First-principles data

With MS-PBEl, we obtain for Zr2VFe3 (R-3m, No. 166) (remark: doubtful) a density of states within about 0.2 eV of the Fermi level of 0.814 states/eV per atom, a spin polarisation near the Fermi level of -1.21 % and a largest spin moment on one atom of 1.799 μB.

With PBEsol, we obtain for ZrCuSiAs-type LaZnAsO a lowest optical phonon at the zone centre (negative if imaginary) of 64.74 cm⁻¹, a mean lattice thermal conductivity at 300 K of 6.229 W/(m K), a lattice thermal conductivity across the c axis at 300 K of 7.676 W/(m K) and a mean lattice thermal conductivity at 300 K with a single isotope of each element of 6.275 W/(m K).

With GAM, we obtain for ZrTa3C4 (I4/mmm, No. 139) a volume of 11.3 Å³/atom.

Calculations on Rh5Ni (P4/mmm, No. 123) with r2SCAN yield an energy of formation of 0.03 eV/atom.

With r2SCAN, we obtain for Y2CrN (R-3m) (+1.5% biaxial strain in the (0001) plane) a lattice constant a of 3.501 Å, a lattice constant c of 23.64 Å, a density of 4.839 g/cm³, a mean distance to the nearest neighbour of 2.645 Å, a shortest distance from Cr to its first shell of neighbours of 3.282 Å and a longest distance from Cr to its first shell of neighbours of 3.501 Å.

Calculations on HfVF6 (Fm-3m, No. 225) with LDA yield an energy of formation of -3.54 eV/atom.

Calculations on In5N2P2As (R3m, No. 160) with r2SCAN (remark: without LO-TO splitting) yield a top optical phonon of 526 cm-1.

Calculations on Sc4Ag4Al3Ga (Imm2, No. 44) with optPBE-vdW yield a density of states within about 0.4 eV of the Fermi level of 0.705 states/eV per atom.

Calculations on SrVF6 (R-3m, No. 166) (ε_biax = -1% in the (11-20) plane) with revTPSS yield a net moment of 0.12 μB/atom.

Calculations on LaScCu2O2Te2 (P4mm, No. 99) with BLYP+U yield a volume of 20.4 Å³/atom.

With PET-OMat-S (machine-learned potential), we obtain for AgCd2InS4 (I-42m, No. 121) (ε_biax = -1.5% in the (001) plane) a lowest optical phonon at the zone centre (negative if imaginary) of 39.88 cm⁻¹.

Calculations on ZrTiS4 (P-3m1) (-0.75% biaxial strain in the (0001) plane) with PET-OMAD-S+D3(BJ) (machine-learned potential) yield a volume of 18.4 Å³/atom.

Calculations on Mg3Rh2Ni (Cmmm, No. 65) with HSE06 yield a density of states within about 0.2 eV of the Fermi level of 0.337 states/eV per atom.

Calculations on SrMg3Ge2 (Pn-3m, No. 224) with PET-OMAD-S (machine-learned potential) yield a bulk modulus of 40 GPa.

With PBEsol, we obtain for In2GaAl2As5 (R3m, No. 160) a bulk modulus of 64 GPa.

With OFR2, we obtain for InGa2Zn (P4/mmm, No. 123) (remark: doubtful) a mean Fermi velocity of 12.33 10⁵ m/s.

Calculations on ScRh2NiB (P4/mmm, No. 123) with MACE-MPA-0 (machine-learned potential) yield a shear modulus (Hill average) of 64.04 GPa, a Young's modulus (Hill average) of 171.4 GPa, an elastic constant C11 of 335.1 GPa, an elastic constant C12 of 109.5 GPa, an elastic constant C13 of 101.2 GPa and an elastic constant C33 of 297.9 GPa.

With PBEsol, we obtain for WPt2 (Cmcm, No. 63) an electron-phonon coupling constant λ of 0.289 and an electrons' mean free path at 300 K of 9.519 nm.

Calculations on SrPt2Ag3 (P6/mmm) with SevenNet-l3i5 (machine-learned potential) yield a volume of 21.0 Å³/atom.

With PBEsol, we obtain for HfZrMoAu (P4mm, No. 99) a lowest optical phonon at the zone centre (negative if imaginary) of 90.00 cm⁻¹, a resistivity from phonons at 300 K (in the basal plane) of 26.87 μΩ cm, a resistivity from phonons at 300 K (along c) of 21.97 μΩ cm, an electron-phonon coupling constant λ of 0.527 and an electrons' mean free path at 300 K of 4.839 nm.

With r2SCAN, we obtain for ScTiCu4ZnAl (P4/mmm, No. 123) a density of states within about 0.2 eV of the Fermi level of 0.350 states/eV per atom.

Calculations on GaAl4N5 (R3m, No. 160) (at 8 gigapascals) with r2SCAN (remark: doubtful: the differences between the cells may be largely numerical noise or rounding) yield a lowest optical phonon at the zone centre (negative if imaginary) of 123.4 cm⁻¹.

Calculations on Mg4NiRh (Cmmm) (-2% biaxial strain in the (010) plane) with PET-OMat-S (machine-learned potential) yield an energy relative to the unstrained cell of 5.428 meV/atom and a mean in-plane stress, positive in tension of -2.695 GPa.

Calculations on Cd2MnS3 (P63mc, No. 186) (ε_biax = +3% in the (11-20) plane) with r²SCAN+rVV10 (remark: not the ground state) yield a largest spin moment on one atom of 4.494 μB.

Calculations on Cu3Au-type Pt3In with PBEsol yield a density of states within about 0.2 eV of the Fermi level of 0.745 states/eV per atom and a mean Fermi velocity of 3.981 10⁵ m/s.

With r2SCAN, we obtain for Na2TeBr4I2 (C2/m, No. 12) a density of 3.958 g/cm³, a mean distance to the nearest neighbour of 2.849 Å, a lattice constant a of 13.22 Å, a lattice constant b of 7.808 Å, a lattice constant c of 7.259 Å and a β of the conventional cell of 123.2 °.

Calculations on Mg2AlB6 (R-3m, No. 166) with PET-OMAD-S (machine-learned potential) yield a shear modulus (Hill average) of 127.1 GPa, a Young's modulus (Hill average) of 300.4 GPa, a highest zone-centre vibration of the computed cell of 853.4 cm⁻¹, an energy of mixing from AlB2 and MgB2 in the P6/mmm structure of -26.59 meV/atom, a Poisson's ratio (Hill average) of 0.181 and a longitudinal speed of sound in a polycrystal of 10.68 km/s.

Calculations on SrCaPt2Ga4 (Amm2, No. 38) with TPSS yield a density of states within about 0.2 eV of the Fermi level of 0.428 states/eV per atom.

With SCAN, we obtain for GaAlB2AsP3 (Pm, No. 6) (remark: doubtful: it includes the strain energy of another functional's geometry) an energy of formation of -0.23 eV/atom.

Calculations on Cd2TlPN4 (Pmn21, No. 31) with r2SCAN yield a volume of 13.9 Å³/atom.

Calculations on ZnSiBi2 (I-42d, No. 122) with r2SCAN yield a volume of 30.6 Å³/atom.

Calculations on Ca4Ru3IrGa2Si2 (Fmm2, No. 42) with PET-MAD-S 1.6 (machine-learned potential) yield a bulk modulus of 47 GPa.